Simulation summary

| crystal | space group | case | functional | remark | result |
|---|---|---|---|---|---|
| InGaZnO4 (amorphous, low density, 5.53 g/cm³) | - | O atom (bonded to 3 In and 1 Ga at 1.96 to 2.23 Å), pristine, quenched model 8 | LAK on r²SCAN geometries | such values missed their lab check; a learned potential made the glass | quadrupole coupling C_Q of ¹⁷O -1.83 MHz |
| gas-phase reaction MoO2Cl2 + NH3 → MoO2Cl(NH2) + HCl | - | - | transition-state theory on ωB97M-V//PBE0-D3(BJ) | not checked against measurements; the barrier from the reactants' complex may be much higher | log10 of the rate per molecule in s⁻¹ under 100 Pa of the co-reactant (200 °C) -5.1; log10 of the rate per molecule in s⁻¹ under 100 Pa of the co-reactant (300 °C) -3.7; log10 of the rate per molecule in s⁻¹ under 100 Pa of the co-reactant (400 °C) -2.7 |
| interstitial O2 in a-InGaZnO with In:Ga:Zn = 4:1:1 | - | charge -1, as a superoxide ion, with O bonded to In at 2.48 Å, and O bonded to In at 2.20 Å, In at 2.55 Å | r²SCAN | a learned potential made the glass | O-O bond length 1.332 Å; highest harmonic wavenumber of the defect's atoms, with the host held 1136 cm-1; mean Bader charge of that O -0.42 e |
| reaction Ir(cyclo[CCH2CH2CHCHCH2CH2CH])* → Ir* + cyclo[CCH2CH2CHCHCH2CH2CH]* on Ir(111) precovered with 3.9 C per nm² | - | supercell area of 1.03 nm² | optB88-vdW//rev-vdW-DF2 | the same calculation in rev-vdW-DF2 missed its lab check on clean surfaces' barriers; the layer rearranges into a higher form than its reference, and a lower one may exist; the search may have missed a lower arrangement of the layer; a lower path may have been missed; DFT didn't follow the whole path | activation barrier from the adsorbed reactant 2.29 eV; reverse activation barrier from the separately adsorbed products 0.68 eV |
| non-crystalline Ga-Zn oxide of metal composition Ga:Zn = 1:2 | - | O atom (of a hydroxyl; neighbours Ga at 1.87 Å (which has 3 O), Zn at 2.03 Å (4 O), Zn at 2.15 Å (4 O); H at 1.020 Å; 1.02 Å from the defect) at an O vacancy holding two H (charge +2; as one H on metal and a hydroxyl; the missing O was bonded to 2 Ga and 1 Zn; nearest metals Ga at 1.8 Å, Ga at 1.9 Å, Zn at 2.3 Å, Zn at 2.7 Å and Zn at 3.6 Å) | r²SCAN | not checked against measurements; a learned potential made the glass; without the cell's charged background, about 0.2 eV higher per unit of positive charge; with the core hole its sign may differ | initial-state O 1s binding-energy shift (relative to its element's mean in the defect-free film) 1.62 eV; initial-state O 1s binding-energy shift (relative to the same atom without the defect) 2.12 eV |
| H at an interstitial site in amorphous Ga-Zn oxide (Ga:Zn = 5:1 at. ratio) | - | Fermi level at the conduction band minimum (CBM), statistics over 32 possible electron trap sites | r²SCAN | a learned potential made the glass | share of sites whose stable charge is +1 100 % |
| Zn in place of one Ni atom 0.2 Å below the Al/Ni-terminated NiAl(110) surface | - | - | BEEF-vdW on rescaled rev-vdW-DF2 geometries | the same calculation in rev-vdW-DF2 missed its lab check on pure metals | substitution energy (Zn taken from solid Zn, Ni returned to ferromagnetic solid Ni) 0.43 eV; segregation energy (from the like site 4.2 Å deep, negative if this site is favored) -1.12 eV |
| otherwise H-covered Ge(001)-2×1, strained by −3.0% in its plane | - | reaction Cl* + H* → HCl(g) (recombinative desorption) at neighbouring atoms of two dimers in one row (Ge-Cl and Ge-H), 2.41 nm² cell | r²SCAN+rVV10 | - | zero-point correction to the reaction energy (to the separated products) -0.06 eV |
| bare ruthenium(0001) | - | reaction Ru(dmbd)(CO)3 → C9H9O3Ru* + H* (by C-H scission; Ru(dmbd)(CO)3 = tricarbonyl(2,3-dimethylbutadiene)ruthenium) at a full inhibitor layer of pyridine (bound by pyridine → pyridine*; 2.5 per nm²), surface cell area 1.57 nm² | optB88-vdW//r²SCAN+rVV10 | not checked against measurements | transition-state energy (relative to the separated reactants) 1.41 eV; activation barrier (from the adsorbed state) 2.25 eV; shift of the transition-state energy by the inhibitor (inhibited less uninhibited surface, each at its best site) 4.28 eV; reaction energy (from the separated reactants to the adsorbed products) 0.81 eV |
| the aqueous cleavage of the Si-O bond of Si(NH2)3-OSiH3 (a cluster model of silicon oxynitride) by water (helped by H3PO4) | - | 3 further explicit waters, etchant at 1 mol/L, associative path | PBE0-D3(BJ)/SMD//B3LYP-D4 | this method missed its lab check | Gibbs energy of the reactant complex relative to the separated reactants (25 °C) -20.4 kJ/mol; Gibbs energy of the first transition state relative to the separated reactants (Si-O forms, 25 °C) 9.7 kJ/mol; Gibbs energy of the first intermediate relative to the separated reactants (adduct, 25 °C) -8.7 kJ/mol; Gibbs energy of the second transition state relative to the separated reactants (H transfer, 25 °C) -7.4 kJ/mol; Gibbs energy of the second intermediate relative to the separated reactants (adduct, 25 °C) -7.3 kJ/mol; Gibbs energy of the third intermediate relative to the separated reactants (adduct, 25 °C) -67.4 kJ/mol |
| amorphous In-Ga oxide (In:Ga = 3:1) | - | Ga atom (bonded to 4 O; 3.39 Å from the defect) at an O vacancy (charge +2; the missing O was bonded to 2 In and 1 Ga; nearest metals In at 2.4 Å, In at 2.5 Å, Ga at 3.0 Å, In at 3.2 Å and Ga at 3.4 Å) | HSE06 on r²SCAN geometries | such values missed their lab check; a learned potential made the glass | quadrupole coupling C_Q of ⁷¹Ga -16.0 MHz |
| the La adatom on Si-terminated ThSi2-type LaSi2(101) | - | ideal cut | GGA-PBEsol | not checked against measurements; its lowest form is Si vacancy plus Si adatom plus La adatom; a lower form of the defect may exist; another, rearranged cut of this plane is lower; this ideal face wouldn't be stable in equilibrium | effective formation energy (against the bulk, stoichiometric crystal at 300 °C) 0.20 eV |
| shorted capacitor of polar (Pca21) Hf0.5Zr0.5O2 (001) on W(110) and under Mo(110) | - | 8 cation planes thick, ordered alloy, bcc W and bcc Mo strained to fit the film, abrupt single-domain model, polarization counted from cubic fluorite, at the top electrode | PBEsol with a finer k-mesh on r²SCAN+rVV10 geometries | the same calculation in r2SCAN+rVV10 missed its lab check; sensitive to the k-mesh; includes any change in the interface's bonding | change in the electron barrier on polarization switching (pointing away from the electrode minus toward it) 0.24 eV |
| alpha-aluminum(III) oxide | R-3c | Ge on the Al site | r²SCAN with HSE06 band edges | a charge may not be stable; an unsure finite-size correction; the host's gap may be too narrow; this method missed its lab check | transition level above valence band (-2/-3) 7.99 eV; transition level below conduction band (-2/-3) 0.12 eV |
| ordered Mg0.5Cd0.5Ag | Fm-3m | - | GGA-PBEsol | not checked against measurements | ballistic conductance per area (across the (001) plane) 0.815 ×10¹⁵ S/m²; ballistic conductance per area (across the (110) plane) 0.798 ×10¹⁵ S/m²; ballistic conductance per area (across the (111) plane) 0.838 ×10¹⁵ S/m²; ballistic conductance per area (mean over all planes) 0.816 ×10¹⁵ S/m² |
| isolated neutral B–I diatomic system | - | lowest-lying electronic state obtained | scalar-relativistic r²SCAN | - | highest occupied orbital energy (1.1 Å apart) -3.43 eV; highest occupied orbital energy (1.2 Å apart) -3.74 eV; highest occupied orbital energy (1.3 Å apart) -3.98 eV; highest occupied orbital energy (1.4 Å apart) -4.19 eV; highest occupied orbital energy (1.5 Å apart) -4.41 eV; highest occupied orbital energy (1.6 Å apart) -4.66 eV |
| reaction Ni(Cp)* → Ni(cyclo[CCHCHCHCH])* + H* on Ni/Si-terminated NiSi(010) (axes b < a < c) | - | - | rev-vdW-DF2 | - | C-H distance in the transition state (breaking bond) 1.75 Å; magnitude of the transition state's imaginary frequency (rigid slab) 840 cm-1; net Bader charge on the adsorbate in the transition state -1.02 e; zero-point correction to the forward barrier -0.16 eV |
| non-crystalline In-Zn oxide of metal composition In:Zn = 2:1 | - | H atom (neighbours Zn at 1.71 Å (which has 4 O), In at 1.87 Å (4 O); nearest O at 2.70 and 2.76 Å) at an O vacancy holding two H (charge 0; as two H on metals; the missing O was bonded to 2 In and 2 Zn; nearest metals In at 2.1 Å, Zn at 2.2 Å, Zn at 2.3 Å, In at 2.3 Å and Zn at 3.3 Å) | LAK on r²SCAN geometries | such values missed their lab check, which had only other elements; a learned potential made the glass | quadrupole coupling C_Q of ²H 0.078 MHz; field-gradient asymmetry η 0.10 |
| clean (110) surface of molybdenum | - | C atom (bonded to 2 H, O and C) of intact adsorbed BuOH, adsorbed at an areal density of 0.89/nm² | RPBE ΔSCF on r²SCAN+rVV10 geometries | its lab check passed, but had no case like this | core-level C 1s binding energy (from the Fermi level, calibrated to one measured line) 286.71 eV |
| the gas-phase dissociative ionization e⁻ + Pt(CO)2(SMe2) → Pt(CO)2⁺ + Me2S + 2 e⁻ | - | - | B2GP-PLYP-D3(BJ)//ωB97X-D3(BJ) | not checked against measurements | thermochemical threshold energy at 0 K 10.02 eV |
| Si (elemental silicon) | - | complex formed by Zn on a lattice site and the H interstitial, charge 0, spin 1/2, about C1 symmetry, nucleus: Si with 4 Si at 2.36 to 2.37 Å, 3.76 Å from the atom with the most spin | PBEsol on HSE06 geometries | probably depends on the cell's size; the isotropic part lacks core polarization | isotropic ²⁹Si hyperfine coupling a -7.08 MHz; axial ²⁹Si hyperfine coupling b (A∥ = a + 2b) -3.37 MHz |
| gas-phase reaction MoO2F2 + SiH4 → MoO2HF + SiH3F | - | - | transition-state theory on ωB97M(2)//PBE0-D3(BJ) | not checked against measurements | log10 of the rate per molecule in s⁻¹ under 100 Pa of the co-reactant (200 °C) -4.5; log10 of the rate per molecule in s⁻¹ under 100 Pa of the co-reactant (300 °C) -3.2; log10 of the rate per molecule in s⁻¹ under 100 Pa of the co-reactant (400 °C) -2.3 |
| substitutional defect H_S in an unsupported 1T-HfS2 sheet one monolayer thick | - | - | dielectric-dependent range-separated hybrid r²SCAN | a shallow level, mostly set by the cell's size; depends on the cell's size; such values missed their lab check | transition level above valence band (+1/0) 2.37 eV; transition level below conduction band (+1/0) 0.68 eV; transition level relative to the vacuum level (+1/0) -5.12 eV |
| amorphous 5:1:3 indium-gallium-zinc oxide | - | O atom (neighbours Ga at 1.89 Å (which has 4 O), Zn at 2.02 Å (4 O), In at 2.24 Å (6 O), In at 2.35 Å (5 O); 3.54 Å from the defect) at an O vacancy holding one H (charge +1; as H on metal; the missing O was bonded to 3 In and 1 Zn; nearest metals Zn at 1.6 Å, In at 2.1 Å, In at 2.6 Å, Zn at 3.0 Å and In at 3.0 Å) | r²SCAN | not checked against measurements; a learned potential made the glass; without the cell's charged background, about 0.2 eV higher per unit of positive charge; with the core hole its sign may differ | initial-state O 1s binding-energy shift (relative to its element's mean in the defect-free film) 0.09 eV; initial-state O 1s binding-energy shift (relative to the same atom without the defect) 0.73 eV |